Relaxed structures from a DFT study of these cases:
- a 2-atom Pt cluster on Rh(111)
- a single Pt adatom on Rh(111)
- a 3-atom Pt cluster on Rh(111)
- a 4-atom Pt cluster on Rh(111)
- a 5-atom Pt cluster on Rh(111)
- a 6-atom Pt cluster on Rh(111)

They can include metastable forms and reference structures, such as a clean host or a free molecule. Learned potentials proposed many of the starting structures, and made any amorphous part.

A slab (PtRh64), relaxed in PBEsol with the first 32 atoms held:
65
Lattice="10.692 0 0 5.346 9.2596 0 0 0 25.047" pbc="T T F"
Rh 1.336 0.772 1.996
Rh 4.01 0.772 1.996
Rh 6.682 0.772 1.996
Rh 9.356 0.772 1.996
Rh 2.673 3.087 1.996
Rh 5.346 3.087 1.996
Rh 8.019 3.087 1.996
Rh 10.692 3.087 1.996
Rh 4.01 5.401 1.996
Rh 6.682 5.401 1.996
Rh 9.356 5.401 1.996
Rh 12.028 5.401 1.996
Rh 5.346 7.716 1.996
Rh 8.019 7.716 1.996
Rh 10.692 7.716 1.996
Rh 13.365 7.716 1.996
Rh 2.673 1.543 4.178
Rh 5.346 1.543 4.178
Rh 8.019 1.543 4.178
Rh 10.692 1.543 4.178
Rh 4.01 3.858 4.178
Rh 6.682 3.858 4.178
Rh 9.356 3.858 4.178
Rh 12.028 3.858 4.178
Rh 5.346 6.173 4.178
Rh 8.019 6.173 4.178
Rh 10.692 6.173 4.178
Rh 13.365 6.173 4.178
Rh 6.682 8.488 4.178
Rh 9.356 8.488 4.178
Rh 12.028 8.488 4.178
Rh 14.702 8.488 4.178
Rh 0.011 0.006 6.339
Rh 2.675 0.001 6.321
Rh 5.337 0.006 6.339
Rh 8.02 0.002 6.317
Rh 1.339 2.315 6.321
Rh 4.01 2.315 6.321
Rh 6.682 2.319 6.324
Rh 9.359 2.319 6.324
Rh 2.674 4.619 6.338
Rh 5.349 4.627 6.324
Rh 8.02 4.63 6.323
Rh 10.692 4.627 6.324
Rh 4.012 6.944 6.317
Rh 6.688 6.946 6.324
Rh 9.353 6.946 6.324
Rh 12.029 6.945 6.318
Rh 1.311 0.757 8.498
Rh 4.039 0.757 8.498
Rh 6.69 0.77 8.468
Rh 9.352 0.77 8.468
Rh 2.675 3.119 8.498
Rh 5.357 3.093 8.483
Rh 8.021 3.087 8.47
Rh 10.684 3.093 8.483
Rh 4.012 5.408 8.468
Rh 6.684 5.402 8.47
Rh 9.357 5.402 8.469
Rh 12.029 5.408 8.468
Rh 5.343 7.713 8.468
Rh 8.021 7.706 8.483
Rh 10.698 7.713 8.468
Rh 13.367 7.717 8.465
Pt 2.675 1.544 10.476

A slab (PtRh64), relaxed in PBEsol with the first 32 atoms held:
65
Lattice="10.692 0 0 5.346 9.2596 0 0 0 25.047" pbc="T T F"
Rh 1.336 0.772 1.996
Rh 4.01 0.772 1.996
Rh 6.682 0.772 1.996
Rh 9.356 0.772 1.996
Rh 2.673 3.087 1.996
Rh 5.346 3.087 1.996
Rh 8.019 3.087 1.996
Rh 10.692 3.087 1.996
Rh 4.01 5.401 1.996
Rh 6.682 5.401 1.996
Rh 9.356 5.401 1.996
Rh 12.028 5.401 1.996
Rh 5.346 7.716 1.996
Rh 8.019 7.716 1.996
Rh 10.692 7.716 1.996
Rh 13.365 7.716 1.996
Rh 2.673 1.543 4.178
Rh 5.346 1.543 4.178
Rh 8.019 1.543 4.178
Rh 10.692 1.543 4.178
Rh 4.01 3.858 4.178
Rh 6.682 3.858 4.178
Rh 9.356 3.858 4.178
Rh 12.028 3.858 4.178
Rh 5.346 6.173 4.178
Rh 8.019 6.173 4.178
Rh 10.692 6.173 4.178
Rh 13.365 6.173 4.178
Rh 6.682 8.488 4.178
Rh 9.356 8.488 4.178
Rh 12.028 8.488 4.178
Rh 14.702 8.488 4.178
Rh 0.001 0 6.32
Rh 2.673 0 6.323
Rh 8.022 0 6.322
Rh 4.005 2.319 6.321
Rh 6.689 2.319 6.321
Rh 9.363 2.319 6.334
Rh 12.024 2.319 6.333
Rh 5.347 4.633 6.322
Rh 8.027 4.634 6.334
Rh 10.694 4.63 6.309
Rh 13.36 4.634 6.334
Rh 4.011 6.946 6.319
Rh 6.683 6.946 6.32
Rh 9.357 6.938 6.333
Rh 12.03 6.938 6.334
Rh 10.693 9.253 6.321
Rh 1.342 0.764 8.471
Rh 4.014 0.774 8.468
Rh 6.681 0.774 8.467
Rh 9.353 0.764 8.471
Rh 2.685 3.08 8.479
Rh 5.348 3.084 8.467
Rh 8.01 3.081 8.479
Rh 10.694 3.051 8.492
Rh 4.019 5.402 8.47
Rh 6.675 5.403 8.471
Rh 9.326 5.42 8.492
Rh 12.061 5.42 8.493
Rh 5.347 7.717 8.47
Rh 8.015 7.724 8.471
Rh 10.693 7.73 8.479
Rh 13.371 7.724 8.47
Pt 10.692 4.629 10.467

A slab (PtRh64, net moment 1.2 μB), relaxed in r2SCAN+rVV10 with the first 32 atoms held:
65
Lattice="10.7147 0 0 5.3573 9.2792 0 0 0 25.1" pbc="T T F"
Rh 1.339 0.774 2
Rh 4.019 0.774 2
Rh 6.696 0.774 2
Rh 9.376 0.774 2
Rh 2.679 3.093 2
Rh 5.357 3.093 2
Rh 8.036 3.093 2
Rh 10.715 3.093 2
Rh 4.019 5.412 2
Rh 6.696 5.412 2
Rh 9.376 5.412 2
Rh 12.054 5.412 2
Rh 5.357 7.732 2
Rh 8.036 7.732 2
Rh 10.715 7.732 2
Rh 13.393 7.732 2
Rh 2.679 1.546 4.187
Rh 5.357 1.546 4.187
Rh 8.036 1.546 4.187
Rh 10.715 1.546 4.187
Rh 4.019 3.866 4.187
Rh 6.696 3.866 4.187
Rh 9.376 3.866 4.187
Rh 12.054 3.866 4.187
Rh 5.357 6.186 4.187
Rh 8.036 6.186 4.187
Rh 10.715 6.186 4.187
Rh 13.393 6.186 4.187
Rh 6.696 8.506 4.187
Rh 9.376 8.506 4.187
Rh 12.054 8.506 4.187
Rh 14.733 8.506 4.187
Rh 2.68 0.001 6.339
Rh 8.037 0.002 6.335
Rh 1.342 2.32 6.339
Rh 4.019 2.32 6.339
Rh 6.696 2.324 6.342
Rh 9.379 2.324 6.342
Rh 5.36 4.637 6.342
Rh 8.037 4.64 6.341
Rh 10.715 4.637 6.342
Rh 4.021 6.959 6.335
Rh 6.702 6.961 6.342
Rh 9.373 6.961 6.342
Rh 12.054 6.959 6.335
Rh 0.011 0.006 6.357
Rh 5.349 0.006 6.357
Rh 2.68 4.629 6.356
Rh 1.314 0.758 8.526
Rh 4.047 0.758 8.526
Rh 6.704 0.771 8.496
Rh 9.371 0.772 8.496
Rh 2.68 3.126 8.526
Rh 5.368 3.099 8.511
Rh 8.038 3.094 8.498
Rh 10.707 3.099 8.511
Rh 4.02 5.42 8.496
Rh 6.699 5.413 8.498
Rh 9.376 5.413 8.497
Rh 12.055 5.42 8.496
Rh 5.354 7.73 8.496
Rh 8.038 7.722 8.511
Rh 10.721 7.73 8.496
Rh 13.395 7.733 8.493
Pt 2.681 1.547 10.508

A slab (PtRh64), relaxed in RPBE with the first 32 atoms held:
65
Lattice="10.9002 0 0 5.4501 9.4399 0 0 0 25.5347" pbc="T T F"
Rh 1.362 0.787 2.035
Rh 4.088 0.787 2.035
Rh 6.812 0.787 2.035
Rh 9.538 0.787 2.035
Rh 2.725 3.147 2.035
Rh 5.45 3.147 2.035
Rh 8.175 3.147 2.035
Rh 10.9 3.147 2.035
Rh 4.088 5.506 2.035
Rh 6.812 5.506 2.035
Rh 9.538 5.506 2.035
Rh 12.262 5.506 2.035
Rh 5.45 7.866 2.035
Rh 8.175 7.866 2.035
Rh 10.9 7.866 2.035
Rh 13.625 7.866 2.035
Rh 2.725 1.573 4.259
Rh 5.45 1.573 4.259
Rh 8.175 1.573 4.259
Rh 10.9 1.573 4.259
Rh 4.088 3.933 4.259
Rh 6.812 3.933 4.259
Rh 9.538 3.933 4.259
Rh 12.262 3.933 4.259
Rh 5.45 6.293 4.259
Rh 8.175 6.293 4.259
Rh 10.9 6.293 4.259
Rh 13.625 6.293 4.259
Rh 6.812 8.653 4.259
Rh 9.538 8.653 4.259
Rh 12.262 8.653 4.259
Rh 14.988 8.653 4.259
Rh 2.724 0.001 6.438
Rh 8.175 0.001 6.435
Rh 1.363 2.359 6.438
Rh 4.086 2.359 6.438
Rh 6.81 2.362 6.441
Rh 9.54 2.362 6.441
Rh 5.451 4.716 6.441
Rh 8.175 4.719 6.439
Rh 10.898 4.716 6.441
Rh 4.088 7.079 6.435
Rh 6.816 7.08 6.441
Rh 9.533 7.08 6.441
Rh 12.261 7.079 6.435
Rh 0.013 0.007 6.46
Rh 5.436 0.007 6.46
Rh 2.724 4.704 6.46
Rh 6.818 0.784 8.629
Rh 9.532 0.784 8.629
Rh 8.175 3.146 8.63
Rh 5.462 3.153 8.64
Rh 10.888 3.153 8.64
Rh 4.088 5.512 8.629
Rh 6.812 5.506 8.63
Rh 9.537 5.506 8.63
Rh 12.262 5.512 8.629
Rh 5.445 7.863 8.629
Rh 8.175 7.852 8.64
Rh 10.904 7.863 8.629
Rh 13.625 7.866 8.624
Rh 1.338 0.773 8.666
Rh 4.111 0.773 8.666
Rh 2.725 3.174 8.665
Pt 2.725 1.573 10.691

A slab (Pt2Rh64), relaxed in PBEsol with the first 32 atoms held:
66
Lattice="10.692 0 0 5.346 9.2596 0 0 0 25.047" pbc="T T F"
Rh 1.336 0.772 1.996
Rh 4.01 0.772 1.996
Rh 6.682 0.772 1.996
Rh 9.356 0.772 1.996
Rh 2.673 3.087 1.996
Rh 5.346 3.087 1.996
Rh 8.019 3.087 1.996
Rh 10.692 3.087 1.996
Rh 4.01 5.401 1.996
Rh 6.682 5.401 1.996
Rh 9.356 5.401 1.996
Rh 12.028 5.401 1.996
Rh 5.346 7.716 1.996
Rh 8.019 7.716 1.996
Rh 10.692 7.716 1.996
Rh 13.365 7.716 1.996
Rh 2.673 1.543 4.178
Rh 5.346 1.543 4.178
Rh 8.019 1.543 4.178
Rh 10.692 1.543 4.178
Rh 4.01 3.858 4.178
Rh 6.682 3.858 4.178
Rh 9.356 3.858 4.178
Rh 12.028 3.858 4.178
Rh 5.346 6.173 4.178
Rh 8.019 6.173 4.178
Rh 10.692 6.173 4.178
Rh 13.365 6.173 4.178
Rh 6.682 8.488 4.178
Rh 9.356 8.488 4.178
Rh 12.028 8.488 4.178
Rh 14.702 8.488 4.178
Rh 0.012 0.01 6.336
Rh 5.337 0.001 6.342
Rh 8.022 0.005 6.318
Rh 1.337 2.316 6.326
Rh 4.006 2.306 6.341
Rh 6.685 2.316 6.326
Rh 9.361 2.321 6.327
Rh 2.671 4.624 6.331
Rh 5.352 4.63 6.318
Rh 8.027 4.632 6.327
Rh 10.69 4.628 6.329
Rh 4.014 6.947 6.314
Rh 9.357 6.944 6.326
Rh 12.023 6.946 6.331
Rh 6.697 6.95 6.336
Rh 8.015 9.257 6.315
Rh 1.302 0.764 8.495
Rh 4.06 0.801 8.475
Rh 6.712 0.777 8.477
Rh 9.358 0.773 8.467
Rh 2.683 3.128 8.513
Rh 5.366 3.109 8.477
Rh 8.026 3.09 8.472
Rh 10.694 3.093 8.489
Rh 4.016 5.409 8.463
Rh 6.685 5.402 8.467
Rh 9.362 5.399 8.489
Rh 12.038 5.407 8.472
Rh 5.341 7.713 8.466
Rh 7.995 7.69 8.495
Rh 10.733 7.704 8.513
Rh 13.375 7.718 8.463
Pt 2.629 1.468 10.514
Pt 9.269 8.487 10.514

A slab (Pt2Rh64), relaxed in PBEsol with the first 32 atoms held:
66
Lattice="10.692 0 0 5.346 9.2596 0 0 0 25.047" pbc="T T F"
Rh 1.336 0.772 1.996
Rh 4.01 0.772 1.996
Rh 6.682 0.772 1.996
Rh 9.356 0.772 1.996
Rh 2.673 3.087 1.996
Rh 5.346 3.087 1.996
Rh 8.019 3.087 1.996
Rh 10.692 3.087 1.996
Rh 4.01 5.401 1.996
Rh 6.682 5.401 1.996
Rh 9.356 5.401 1.996
Rh 12.028 5.401 1.996
Rh 5.346 7.716 1.996
Rh 8.019 7.716 1.996
Rh 10.692 7.716 1.996
Rh 13.365 7.716 1.996
Rh 2.673 1.543 4.178
Rh 5.346 1.543 4.178
Rh 8.019 1.543 4.178
Rh 10.692 1.543 4.178
Rh 4.01 3.858 4.178
Rh 6.682 3.858 4.178
Rh 9.356 3.858 4.178
Rh 12.028 3.858 4.178
Rh 5.346 6.173 4.178
Rh 8.019 6.173 4.178
Rh 10.692 6.173 4.178
Rh 13.365 6.173 4.178
Rh 6.682 8.488 4.178
Rh 9.356 8.488 4.178
Rh 12.028 8.488 4.178
Rh 14.702 8.488 4.178
Rh 5.349 0.003 6.319
Rh 8.023 -0.001 6.328
Rh 1.336 2.303 6.332
Rh 4.014 2.316 6.319
Rh 6.684 2.316 6.32
Rh 9.354 2.306 6.339
Rh 2.678 4.63 6.319
Rh 5.347 4.633 6.328
Rh 8.011 4.633 6.339
Rh 10.686 4.627 6.326
Rh 4.015 6.948 6.33
Rh 6.676 6.944 6.323
Rh 9.345 6.95 6.332
Rh 12.032 6.949 6.319
Rh 5.342 9.254 6.323
Rh 8.015 9.257 6.346
Rh 1.374 0.81 8.485
Rh 4.03 0.783 8.47
Rh 6.682 0.774 8.472
Rh 9.323 0.801 8.511
Rh 2.681 3.097 8.466
Rh 5.348 3.085 8.472
Rh 8.021 3.087 8.479
Rh 10.697 3.097 8.485
Rh 3.996 5.391 8.475
Rh 6.691 5.358 8.511
Rh 9.367 5.401 8.486
Rh 12.028 5.401 8.467
Rh 5.314 7.698 8.476
Rh 8.071 7.729 8.485
Rh 10.705 7.717 8.466
Rh 13.349 7.71 8.475
Pt 0.111 0.011 10.507
Pt 6.746 7.034 10.507

A slab (Pt2Rh64), relaxed in PBEsol with the first 32 atoms held:
66
Lattice="10.692 0 0 5.346 9.2596 0 0 0 25.047" pbc="T T F"
Rh 1.336 0.772 1.996
Rh 4.01 0.772 1.996
Rh 6.682 0.772 1.996
Rh 9.356 0.772 1.996
Rh 2.673 3.087 1.996
Rh 5.346 3.087 1.996
Rh 8.019 3.087 1.996
Rh 10.692 3.087 1.996
Rh 4.01 5.401 1.996
Rh 6.682 5.401 1.996
Rh 9.356 5.401 1.996
Rh 12.028 5.401 1.996
Rh 5.346 7.716 1.996
Rh 8.019 7.716 1.996
Rh 10.692 7.716 1.996
Rh 13.365 7.716 1.996
Rh 2.673 1.543 4.178
Rh 5.346 1.543 4.178
Rh 8.019 1.543 4.178
Rh 10.692 1.543 4.178
Rh 4.01 3.858 4.178
Rh 6.682 3.858 4.178
Rh 9.356 3.858 4.178
Rh 12.028 3.858 4.178
Rh 5.346 6.173 4.178
Rh 8.019 6.173 4.178
Rh 10.692 6.173 4.178
Rh 13.365 6.173 4.178
Rh 6.682 8.488 4.178
Rh 9.356 8.488 4.178
Rh 12.028 8.488 4.178
Rh 14.702 8.488 4.178
Rh 0.002 0 6.318
Rh 2.674 0 6.32
Rh 8.022 0 6.32
Rh 4.005 2.319 6.319
Rh 6.691 2.32 6.319
Rh 9.362 2.325 6.333
Rh 12.024 2.324 6.333
Rh 5.348 4.632 6.32
Rh 8.031 4.63 6.333
Rh 10.694 4.631 6.32
Rh 13.356 4.63 6.333
Rh 4.011 6.945 6.317
Rh 6.684 6.946 6.318
Rh 9.362 6.936 6.333
Rh 12.025 6.936 6.333
Rh 10.694 9.253 6.319
Rh 1.344 0.762 8.468
Rh 4.014 0.774 8.465
Rh 6.682 0.774 8.465
Rh 9.352 0.763 8.468
Rh 10.694 3.01 8.505
Rh 2.693 3.076 8.479
Rh 5.348 3.085 8.465
Rh 8.003 3.077 8.48
Rh 4.022 5.401 8.468
Rh 6.673 5.402 8.468
Rh 9.291 5.441 8.505
Rh 12.098 5.441 8.505
Rh 5.348 7.717 8.469
Rh 8.015 7.727 8.468
Rh 10.693 7.738 8.479
Rh 13.372 7.727 8.468
Pt 10.694 4.63 10.399
Pt 10.69 4.629 12.699

A slab (Pt2Rh64, net moment 0.7 μB), relaxed in r2SCAN+rVV10 with the first 32 atoms held:
66
Lattice="10.7147 0 0 5.3573 9.2792 0 0 0 25.1" pbc="T T F"
Rh 1.339 0.774 2
Rh 4.019 0.774 2
Rh 6.696 0.774 2
Rh 9.376 0.774 2
Rh 2.679 3.093 2
Rh 5.357 3.093 2
Rh 8.036 3.093 2
Rh 10.715 3.093 2
Rh 4.019 5.412 2
Rh 6.696 5.412 2
Rh 9.376 5.412 2
Rh 12.054 5.412 2
Rh 5.357 7.732 2
Rh 8.036 7.732 2
Rh 10.715 7.732 2
Rh 13.393 7.732 2
Rh 2.679 1.546 4.187
Rh 5.357 1.546 4.187
Rh 8.036 1.546 4.187
Rh 10.715 1.546 4.187
Rh 4.019 3.866 4.187
Rh 6.696 3.866 4.187
Rh 9.376 3.866 4.187
Rh 12.054 3.866 4.187
Rh 5.357 6.186 4.187
Rh 8.036 6.186 4.187
Rh 10.715 6.186 4.187
Rh 13.393 6.186 4.187
Rh 6.696 8.506 4.187
Rh 9.376 8.506 4.187
Rh 12.054 8.506 4.187
Rh 14.733 8.506 4.187
Rh 8.037 0.004 6.337
Rh 1.339 2.32 6.34
Rh 6.698 2.32 6.347
Rh 9.379 2.325 6.345
Rh 2.675 4.632 6.349
Rh 5.362 4.639 6.337
Rh 8.042 4.64 6.345
Rh 10.71 4.637 6.349
Rh 4.021 6.961 6.334
Rh 9.375 6.959 6.34
Rh 12.046 6.96 6.349
Rh 8.031 9.276 6.324
Rh 0.011 0.008 6.353
Rh 5.346 0.002 6.354
Rh 4.014 2.309 6.353
Rh 6.709 6.964 6.353
Rh 1.305 0.765 8.516
Rh 4.066 0.801 8.493
Rh 6.722 0.778 8.505
Rh 9.377 0.772 8.496
Rh 2.688 3.131 8.536
Rh 5.374 3.113 8.505
Rh 8.041 3.096 8.502
Rh 10.715 3.099 8.518
Rh 4.022 5.42 8.494
Rh 6.697 5.415 8.496
Rh 9.38 5.41 8.518
Rh 12.062 5.417 8.501
Rh 5.354 7.73 8.495
Rh 8.012 7.707 8.516
Rh 10.752 7.721 8.536
Rh 13.401 7.733 8.494
Pt 2.63 1.466 10.548
Pt 9.281 8.504 10.548

A slab (Pt2Rh64), relaxed in RPBE with the first 32 atoms held:
66
Lattice="10.9002 0 0 5.4501 9.4399 0 0 0 25.5347" pbc="T T F"
Rh 1.362 0.787 2.035
Rh 4.088 0.787 2.035
Rh 6.812 0.787 2.035
Rh 9.538 0.787 2.035
Rh 2.725 3.147 2.035
Rh 5.45 3.147 2.035
Rh 8.175 3.147 2.035
Rh 10.9 3.147 2.035
Rh 4.088 5.506 2.035
Rh 6.812 5.506 2.035
Rh 9.538 5.506 2.035
Rh 12.262 5.506 2.035
Rh 5.45 7.866 2.035
Rh 8.175 7.866 2.035
Rh 10.9 7.866 2.035
Rh 13.625 7.866 2.035
Rh 2.725 1.573 4.259
Rh 5.45 1.573 4.259
Rh 8.175 1.573 4.259
Rh 10.9 1.573 4.259
Rh 4.088 3.933 4.259
Rh 6.812 3.933 4.259
Rh 9.538 3.933 4.259
Rh 12.262 3.933 4.259
Rh 5.45 6.293 4.259
Rh 8.175 6.293 4.259
Rh 10.9 6.293 4.259
Rh 13.625 6.293 4.259
Rh 6.812 8.653 4.259
Rh 9.538 8.653 4.259
Rh 12.262 8.653 4.259
Rh 14.988 8.653 4.259
Rh 8.176 0.003 6.435
Rh 1.362 2.359 6.444
Rh 6.813 2.36 6.443
Rh 9.542 2.365 6.443
Rh 5.454 4.719 6.435
Rh 8.181 4.721 6.443
Rh 10.896 4.717 6.445
Rh 4.091 7.082 6.432
Rh 9.537 7.079 6.444
Rh 8.17 9.437 6.432
Rh 0.013 0.01 6.456
Rh 5.436 0.001 6.462
Rh 4.082 2.347 6.462
Rh 2.721 4.711 6.45
Rh 6.828 7.086 6.456
Rh 12.254 7.081 6.45
Rh 4.135 0.814 8.645
Rh 6.842 0.792 8.636
Rh 9.538 0.787 8.627
Rh 8.18 3.149 8.632
Rh 5.47 3.169 8.635
Rh 10.898 3.153 8.648
Rh 4.092 5.513 8.623
Rh 6.813 5.507 8.627
Rh 9.543 5.501 8.648
Rh 12.27 5.511 8.63
Rh 5.443 7.862 8.626
Rh 13.633 7.867 8.623
Rh 1.327 0.78 8.659
Rh 2.732 3.186 8.679
Rh 8.152 7.839 8.659
Rh 10.938 7.853 8.679
Pt 2.671 1.495 10.729
Pt 9.443 8.645 10.729

A slab (Pt2Rh64, net moment 1.2 μB), relaxed in r2SCAN+rVV10 with the first 32 atoms held:
66
Lattice="10.7147 0 0 5.3573 9.2792 0 0 0 25.1" pbc="T T F"
Rh 1.339 0.774 2
Rh 4.019 0.774 2
Rh 6.696 0.774 2
Rh 9.376 0.774 2
Rh 2.679 3.093 2
Rh 5.357 3.093 2
Rh 8.036 3.093 2
Rh 10.715 3.093 2
Rh 4.019 5.412 2
Rh 6.696 5.412 2
Rh 9.376 5.412 2
Rh 12.054 5.412 2
Rh 5.357 7.732 2
Rh 8.036 7.732 2
Rh 10.715 7.732 2
Rh 13.393 7.732 2
Rh 2.679 1.546 4.187
Rh 5.357 1.546 4.187
Rh 8.036 1.546 4.187
Rh 10.715 1.546 4.187
Rh 4.019 3.866 4.187
Rh 6.696 3.866 4.187
Rh 9.376 3.866 4.187
Rh 12.054 3.866 4.187
Rh 5.357 6.186 4.187
Rh 8.036 6.186 4.187
Rh 10.715 6.186 4.187
Rh 13.393 6.186 4.187
Rh 6.696 8.506 4.187
Rh 9.376 8.506 4.187
Rh 12.054 8.506 4.187
Rh 14.733 8.506 4.187
Rh 0 0 6.337
Rh 2.677 -0.001 6.341
Rh 4.011 2.323 6.34
Rh 6.703 2.323 6.34
Rh 9.379 2.328 6.349
Rh 12.05 2.328 6.349
Rh 5.357 4.641 6.341
Rh 8.045 4.638 6.348
Rh 10.714 4.639 6.33
Rh 13.384 4.638 6.348
Rh 4.018 6.959 6.336
Rh 6.696 6.959 6.336
Rh 9.381 6.951 6.349
Rh 12.048 6.951 6.349
Rh 10.714 9.271 6.34
Rh 13.394 9.278 6.341
Rh 1.345 0.765 8.498
Rh 4.02 0.774 8.497
Rh 6.695 0.774 8.497
Rh 9.369 0.765 8.498
Rh 10.714 3.016 8.522
Rh 2.694 3.084 8.508
Rh 5.357 3.091 8.497
Rh 8.02 3.084 8.508
Rh 4.028 5.412 8.498
Rh 6.686 5.412 8.498
Rh 9.309 5.451 8.522
Rh 12.12 5.451 8.522
Rh 5.357 7.732 8.499
Rh 8.031 7.741 8.498
Rh 13.397 7.742 8.498
Rh 10.714 7.75 8.508
Pt 10.714 4.639 10.415
Pt 10.711 4.638 12.715

A slab (Pt2Rh64), relaxed in RPBE with the first 32 atoms held:
66
Lattice="10.9002 0 0 5.4501 9.4399 0 0 0 25.5347" pbc="T T F"
Rh 1.362 0.787 2.035
Rh 4.088 0.787 2.035
Rh 6.812 0.787 2.035
Rh 9.538 0.787 2.035
Rh 2.725 3.147 2.035
Rh 5.45 3.147 2.035
Rh 8.175 3.147 2.035
Rh 10.9 3.147 2.035
Rh 4.088 5.506 2.035
Rh 6.812 5.506 2.035
Rh 9.538 5.506 2.035
Rh 12.262 5.506 2.035
Rh 5.45 7.866 2.035
Rh 8.175 7.866 2.035
Rh 10.9 7.866 2.035
Rh 13.625 7.866 2.035
Rh 2.725 1.573 4.259
Rh 5.45 1.573 4.259
Rh 8.175 1.573 4.259
Rh 10.9 1.573 4.259
Rh 4.088 3.933 4.259
Rh 6.812 3.933 4.259
Rh 9.538 3.933 4.259
Rh 12.262 3.933 4.259
Rh 5.45 6.293 4.259
Rh 8.175 6.293 4.259
Rh 10.9 6.293 4.259
Rh 13.625 6.293 4.259
Rh 6.812 8.653 4.259
Rh 9.538 8.653 4.259
Rh 12.262 8.653 4.259
Rh 14.988 8.653 4.259
Rh 0.002 0 6.435
Rh 2.726 0 6.437
Rh 8.178 0 6.437
Rh 4.083 2.365 6.436
Rh 6.821 2.365 6.436
Rh 5.452 4.722 6.437
Rh 10.902 4.721 6.437
Rh 4.089 7.081 6.434
Rh 6.814 7.081 6.435
Rh 10.902 9.433 6.437
Rh 9.545 2.37 6.451
Rh 12.258 2.37 6.45
Rh 8.187 4.721 6.451
Rh 13.616 4.721 6.45
Rh 9.544 7.071 6.45
Rh 12.259 7.071 6.451
Rh 1.37 0.777 8.629
Rh 4.092 0.789 8.626
Rh 6.812 0.789 8.626
Rh 9.534 0.777 8.629
Rh 2.745 3.136 8.64
Rh 5.452 3.145 8.626
Rh 8.159 3.137 8.64
Rh 4.101 5.507 8.628
Rh 6.803 5.507 8.629
Rh 5.452 7.867 8.629
Rh 8.171 7.878 8.629
Rh 10.902 7.889 8.64
Rh 13.632 7.878 8.628
Rh 10.903 3.068 8.666
Rh 9.471 5.548 8.666
Rh 12.333 5.547 8.666
Pt 10.902 4.72 10.597
Pt 10.898 4.719 12.942

A slab (Pt3Rh64), relaxed in PBEsol with the first 32 atoms held:
67
Lattice="10.692 0 0 5.346 9.2596 0 0 0 25.047" pbc="T T F"
Rh 1.336 0.772 1.996
Rh 4.01 0.772 1.996
Rh 6.682 0.772 1.996
Rh 9.356 0.772 1.996
Rh 2.673 3.087 1.996
Rh 5.346 3.087 1.996
Rh 8.019 3.087 1.996
Rh 10.692 3.087 1.996
Rh 4.01 5.401 1.996
Rh 6.682 5.401 1.996
Rh 9.356 5.401 1.996
Rh 12.028 5.401 1.996
Rh 5.346 7.716 1.996
Rh 8.019 7.716 1.996
Rh 10.692 7.716 1.996
Rh 13.365 7.716 1.996
Rh 2.673 1.543 4.178
Rh 5.346 1.543 4.178
Rh 8.019 1.543 4.178
Rh 10.692 1.543 4.178
Rh 4.01 3.858 4.178
Rh 6.682 3.858 4.178
Rh 9.356 3.858 4.178
Rh 12.028 3.858 4.178
Rh 5.346 6.173 4.178
Rh 8.019 6.173 4.178
Rh 10.692 6.173 4.178
Rh 13.365 6.173 4.178
Rh 6.682 8.488 4.178
Rh 9.356 8.488 4.178
Rh 12.028 8.488 4.178
Rh 14.702 8.488 4.178
Rh 0.012 0.011 6.337
Rh 2.667 -0.001 6.319
Rh 8.026 0.003 6.319
Rh 4.008 2.309 6.329
Rh 6.688 2.319 6.319
Rh 9.367 2.321 6.329
Rh 12.028 2.316 6.334
Rh 5.351 4.633 6.315
Rh 8.034 4.635 6.337
Rh 10.693 4.628 6.334
Rh 13.354 4.623 6.35
Rh 4.015 6.948 6.315
Rh 9.352 6.94 6.319
Rh 12.023 6.946 6.329
Rh 6.701 6.955 6.337
Rh 10.678 9.252 6.354
Rh 1.305 0.761 8.506
Rh 4.063 0.815 8.478
Rh 6.717 0.791 8.472
Rh 9.36 0.775 8.469
Rh 2.69 3.106 8.525
Rh 5.366 3.112 8.469
Rh 8.024 3.088 8.469
Rh 10.698 3.09 8.504
Rh 4.016 5.405 8.467
Rh 6.68 5.403 8.464
Rh 9.331 5.379 8.506
Rh 12.054 5.406 8.524
Rh 5.346 7.712 8.464
Rh 7.995 7.702 8.495
Rh 10.756 7.741 8.478
Rh 13.397 7.721 8.469
Pt 2.633 1.37 10.547
Pt 10.522 6.224 10.547
Pt 9.289 8.449 10.554

A slab (Pt3Rh64), relaxed in PBEsol with the first 32 atoms held:
67
Lattice="10.692 0 0 5.346 9.2596 0 0 0 25.047" pbc="T T F"
Rh 1.336 0.772 1.996
Rh 4.01 0.772 1.996
Rh 6.682 0.772 1.996
Rh 9.356 0.772 1.996
Rh 2.673 3.087 1.996
Rh 5.346 3.087 1.996
Rh 8.019 3.087 1.996
Rh 10.692 3.087 1.996
Rh 4.01 5.401 1.996
Rh 6.682 5.401 1.996
Rh 9.356 5.401 1.996
Rh 12.028 5.401 1.996
Rh 5.346 7.716 1.996
Rh 8.019 7.716 1.996
Rh 10.692 7.716 1.996
Rh 13.365 7.716 1.996
Rh 2.673 1.543 4.178
Rh 5.346 1.543 4.178
Rh 8.019 1.543 4.178
Rh 10.692 1.543 4.178
Rh 4.01 3.858 4.178
Rh 6.682 3.858 4.178
Rh 9.356 3.858 4.178
Rh 12.028 3.858 4.178
Rh 5.346 6.173 4.178
Rh 8.019 6.173 4.178
Rh 10.692 6.173 4.178
Rh 13.365 6.173 4.178
Rh 6.682 8.488 4.178
Rh 9.356 8.488 4.178
Rh 12.028 8.488 4.178
Rh 14.702 8.488 4.178
Rh 2.672 0 6.331
Rh 5.341 0.002 6.328
Rh 8.019 0.002 6.318
Rh 1.346 2.308 6.342
Rh 4.021 2.31 6.314
Rh 6.68 2.321 6.328
Rh 9.357 2.317 6.319
Rh 2.685 4.628 6.341
Rh 5.347 4.634 6.331
Rh 8.017 4.635 6.327
Rh 10.695 4.63 6.327
Rh 4.015 6.948 6.319
Rh 6.688 6.944 6.33
Rh 9.352 6.947 6.327
Rh 12.029 6.945 6.319
Rh 5.347 9.256 6.32
Rh 2.632 3.113 8.45
Rh 4.024 0.745 8.498
Rh 1.318 0.774 8.543
Rh 6.679 0.775 8.464
Rh 9.359 0.772 8.466
Rh 5.377 3.091 8.499
Rh 8.018 3.084 8.467
Rh 10.664 3.095 8.477
Rh 4 5.419 8.543
Rh 6.689 5.411 8.492
Rh 9.354 5.404 8.471
Rh 12.009 5.425 8.477
Rh 5.345 7.719 8.471
Rh 8.016 7.709 8.492
Rh 10.695 7.721 8.468
Rh 13.368 7.716 8.466
Pt 2.741 1.526 10.524
Pt 4.059 3.812 10.524
Pt 3.471 2.628 12.598
